We ran ωB97M-V//ωB97X-D3(BJ) on the gas-phase dissociative electron attachment e⁻ + GeMe(NH2)3 → GeMe(NH2)2⁻ + NH2 (remark: not checked against measurements) and found that its thermochemical threshold at 0 K is 2.35 eV.
We ran DFT-PBEsol on the band of the O-H stretch of hydrogen-bonded OH bonded to Si (the lower in wavenumber of 2 such; one mode per cell) at the reacting site after the step Hf-O-H* + SiCl4 → Hf-O-SiCl3* + HCl (earlier: HfCl4 binds at O-H and loses Cl as HCl, then H2O replaces the grafted group's Cl with OH, releasing HCl (three times)) on Q³ α-cristobalite SiO2(101) surface (4.9 SiOH nm⁻²) (lateral cell size 1.6 nm²) (remark: not checked against measurements; a dipole slope is far from the other methods'; the product may have lower forms; rough, from few k-points) and found that its per-cell infrared absorption intensity summed over x and y in the surface plane is 2300 km/mol.
We ran DFT (r2SCAN) on Cu on Be's site in wurtzite BeO (P63mc) (remark: the spin is unsure) and found that its unpaired-electron count n_unp at a net charge of +1 is 2, its unpaired-electron count n_unp at a net charge of 0 is 1, its unpaired-electron count n_unp at a net charge of -1 is 0.0, its unpaired-electron count n_unp at a net charge of -3 is 0.0, its on-site magnetic moment of Cu in the +1 charge state, integrated over the PAW sphere is 0.95 μB and its on-site magnetic moment of Cu in the 0 charge state, integrated over the PAW sphere is 0.70 μB.
When the reaction HfCl3* → HfCl2* + Cl* (further dissociation; following HfCl4 → HfCl3* + Cl*; the grafted Hf is bonded to two O of the surface) on bare monoclinic HfO2(-111) (1.31 nm² slab cell) is calculated with r2SCAN+rVV10 (remark: not checked against measurements; the initial surface has a lower form), the reaction energy ΔE is 0.35 eV and the reaction energy for forming the product at the most favorable site found is 0.27 eV.
When an In atom (bonded to 6 O; 3.24 Å from the defect) at interstitial H (charge +1; as a hydroxyl; nearest metals Ga at 2.5 Å, Ga at 2.5 Å, In at 2.6 Å, Ga at 2.7 Å and In at 3.1 Å) in a-InGaZnO (In:Ga:Zn = 2:2:1) is calculated with HSE06 on r2SCAN geometries (remark: such values missed their lab check, which had only other elements; a learned potential made the glass), the ¹¹⁵In nuclear quadrupole coupling constant (C_Q) is -247 MHz.
We ran r2SCAN with half a core hole on an O atom (neighbours Zn at 2.02 Å (which has 4 O), In at 2.04 Å (5 O), Zn at 2.11 Å (5 O), In at 2.12 Å (6 O)) in a-InGaZnO (In:Ga:Zn = 4:2:3) (defect-free quenched configuration #1, spectral broadening 1 eV, measured ZnO peak used as the energy calibration standard) (remark: not checked against measurements; a learned potential made the glass) and found that its oxygen K-edge photoabsorption cross section at peak 1 of 5 is 0.76 Mb, its O K-edge XAS intensity at the top of peak 2 of 5 (as a cross section) is 0.66 Mb, its O K-edge XANES intensity at the top of peak 3 of 5 (as a cross section) is 0.95 Mb, its O K-edge NEXAFS peak height (absolute cross section, 4th of 5 peaks) is 1.18 Mb and its O K-edge NEXAFS peak height (absolute cross section, 5th of 5 peaks) is 0.41 Mb.
When the reaction AlH(CH3)* → AlH* + CH3* on Al-terminated Al3Ti(110) is calculated with optB88-vdW//rev-vdW-DF2 (remark: the same calculation in rev-vdW-DF2 missed its lab check; the saddle is mainly another motion than the bond's breaking), the barrier height from the adsorbed reactant to the transition state is 0.56 eV.
When one NH3 molecule in non-crystalline SiBCN with 8 atom % H (represented by Si28B24N54C8H10) (at one cell's bottleneck, in a ring of 6 Si, 3 B, 2 C and 7 N atoms, centred 1.44 Å from the nearest atom of the undisturbed glass, closest contact N to H 1.99 Å) is calculated with PBE0-D3(BJ) on r2SCAN+rVV10 geometries (remark: not checked against measurements; the glass is a bond-switching model; for the intact gas, which may also react with the glass), the permeation activation energy EP (maximum along the most favorable pathway through the glass, measured from the free gas) is 0.51 eV.
When an In-vacancy complex in Si-I (charge -2, spin 1/2, about C2h symmetry, nucleus: Si with 4 Si at 2.35 to 2.36 Å, 3.92 Å from the atom with the most spin, mean of 4 alike) is calculated with PBEsol on HSE06 geometries (remark: rough, as it's sensitive to the k-mesh; the isotropic part lacks core polarization), the Fermi-contact hyperfine coupling a for silicon-29 is -2.23 MHz and the anisotropic ²⁹Si hyperfine constant b (A∥ = a + 2b) is -1.77 MHz.
When the reaction Si-N + NH3 → Si-NH2 + H-N of one molecule with one Si-N bond in a-SiCN:H with 21 at.% H (modeled as Si46N32C26H28) (one typical site, r(Si–N) = 1.81 Å, CN of attacked Si = 3 N + 1 C, CN of leaving N = 3 Si, θ(Si–N–Si) = 113°, 121° from the reacting bond) is calculated with PBE0-D3(BJ) on r2SCAN+rVV10 geometries (remark: the glass is a bond-switching model; this glass's gap and easiest reactions may be those of defects), the theoretical zone-centre energy gap of the cell prior to the molecule's arrival is 4.64 eV, the theoretical supercell band gap at Γ with the unreacted molecule nearby is 4.69 eV and the theoretical product-state energy gap of the cell at the Gamma point is 4.54 eV.
We ran r2SCAN+rVV10 on the reaction CoCp(CO)2 → CoCp(CO)2* (between the inhibitors; CoCp(CO)2 = dicarbonyl(cyclopentadienyl)cobalt) at a full inhibitor layer of bis(dimethylamino)dimethylsilane (bound by SiMe2(NMe2)2 → SiC6H17N2* + ½ H2; 1.9 per nm²) on Ru(0001) (clean surface) (lateral cell area: 1.57 nm²) (remark: not checked against measurements; the inhibitors move aside, over an unknown barrier) and found that its energy of the adsorbed products relative to the separated reactants is -2.00 eV.
We ran r2SCAN-D4//rev-vdW-DF2 on the sublimation Ti2(C3H9NSi)2(C5H4Me)2Cl2(s) → Ti2(C3H9NSi)2(C5H4Me)2Cl2(g) (C3H9NSi has SMILES C[Si](C)(C)[N-2]) (molecular crystal, space group P-421c, 4 formula units per primitive cell) (remark: the same calculation in rev-vdW-DF2 missed its lab check on differences between like compounds) and found that its ΔE_sub (static, no vibrations) is 126.7 kJ mol⁻¹, its ΔH_sub(298 K) estimated as ΔE_static − 2RT is 121.7 kJ mol⁻¹ and its D4 dispersion contribution to the static sublimation energy is 85.3 kJ mol⁻¹.
When B on P's site in zinc-blende InP (F-43m) (charge -2, no free-carrier scattering, 1e20 defects/cm³) is calculated with HSE06 (partly with r2SCAN force constants) + T-matrix and Boltzmann transport (remark: the same calculation in r2SCAN missed its lab check on dopants that give free carriers; the defect's scattering is probably a little low), the reduction in lattice thermal conductivity at room temperature is 39 % and the 1/κ_defective − 1/κ_pristine at room temperature is 8.8 m K/kW.
When tetragonal (P42/nmc) ZrO2 with Gd on 6.25% of the cation sites, Ge on 3.12% of the cation sites and compensating vacancies on 1.56% of the O sites (stress-free, one quasi-random Zr29Gd2GeO63 cell) is calculated with r2SCAN+rVV10, the average Born effective charge of Gd is 4.07 e, the average Born effective charge of Zr is 5.40 e, the average Born effective charge of Ge is 3.82 e and the average Born effective charge of O is -2.68 e.
When Ir(111) with adsorbed CHCC(O)CCHCHC is calculated with rev-vdW-DF2, the minimum adsorbate–surface C–Ir distance is 1.99 Å, the longest C-C bond length in the adsorbate is 1.50 Å and the C–O bond length in the adsorbate is 1.22 Å.
We ran PW6B95-D3(BJ)//ωB97X-D3(BJ) on the formation of MoO(NH2)(OH)Cl2 from MoO2Cl2 and NH3 via gas-phase addition (remark: not checked against measurements) and found that its 298 K reaction enthalpy is 25.8 kJ mol⁻¹.
When W on the Hf sublattice at the 180° domain boundary on (010) in polar orthorhombic Hf0.5Zr0.5O2 (Pca2_1, No. 29) (cation-ordered (planes alternating along c), tetragonal pattern and polar-layer alignment preserved, q = +2 defect at (0, 0, 0) referred to the nonpolar parent cell, 53 Å² of boundary per defect) is calculated with HSE06 on r2SCAN+rVV10 geometries (remark: not checked against measurements; the wall slides freely from some places; uncorrected for its images' field, which can attract the wall), the defect-to-DW binding energy (positive means attraction) is 0.680 eV.
When the (30-32) symmetric tilt boundary about the [1-210] axis in hexagonal close-packed Ti is calculated with DFT (r2SCAN) (remark: not checked against measurements; r2SCAN puts another bulk phase lower; may depend on the cell's size), the separation energy is 3.50 J/m2.
We ran transition-state theory on r2SCAN+rVV10 on the reaction WF6 → WF5* + F* at a full inhibitor layer of bis(dimethylamino)dimethylsilane (bound by SiMe2(NMe2)2 + H* → SiC4H12N* + C2H7N; 1.8 per nm²), less one molecule per cell, on a-Al2O3 (7.2 OH/nm²) (at a gas pressure of 10 Pa, in a 1.11 nm² simulation cell) (remark: not checked against measurements; from a constrained structure, not a true saddle; one patch of a glass that a learned potential made; other bonds change too; the slab has a lower form; the top may be a constrained point on the way into the layer; with estimated vibrations) and found that its log10 of the prefactor of the reaction from the adsorbed state in s⁻¹ at 400 °C is 13.3 and its log k (base 10, k in s⁻¹) for the surface reaction from the adsorbed state at 400 °C is 6.9.
When tricarbonyl(trimethylenemethane)ruthenium adsorbed on a-Ta2O5 (4.7 OH/nm²) (lateral cell area: 1.27 nm²) is calculated with transition-state theory on ωB97M-V//r2SCAN+rVV10 (remark: not checked against measurements; one patch of a glass that a learned potential made; the slab has a lower form), the Ea(molecular desorption, 250 °C) in the Arrhenius rate law is 0.93 eV, the log10 of the first-order rate constant for molecular desorption in s⁻¹ at 150 °C is 6.4, the log10 of the first-order rate constant for molecular desorption in s⁻¹ at 250 °C is 8.5, the log10 of the first-order rate constant for molecular desorption in s⁻¹ at 350 °C is 10.0 and the log10 of the first-order rate constant for molecular desorption in s⁻¹ at 450 °C is 11.0.
When the gas-phase reaction ScCp2(OtBu) → ScCp2 + OtBu is calculated with PBE0-D3(BJ), the reactant Sc-O distance to the leaving group is 1.870 Å, the total Wiberg-Mayer bond order to the dissociating ligand is 0.94, the k_rel (relaxed force constant) of the bond undergoing dissociation is 314 N/m, the net Bader charge on the leaving group in the reactant is -0.68 e and the electronic bond dissociation energy without fragment relaxation is 470 kJ mol⁻¹.
We ran r2SCAN-D4//ωB97X-D3(BJ) on the unimolecular gas-phase decomposition of BF2(NH3) to BF2 + NH3 (remark: not checked against measurements) and found that its D_0 is 0.82 eV.
We ran B2GP-PLYP-D3(BJ)//ωB97X-D3(BJ) on the gas-phase dissociation PH2(OSiMe3) → PH(OSiMe3) + H (remark: not checked against measurements) and found that its D_0 is 3.15 eV.
We ran DFT-PBEsol on the band of the Ge-H stretch of GeH bonded to three Ge (9 modes per cell) on H–Ge(111) (one Ge–H bond per surface Ge) (lateral cell size 1.2 nm²) and found that its intensity-weighted ⟨ν̃_harm⟩ is 1996 cm-1.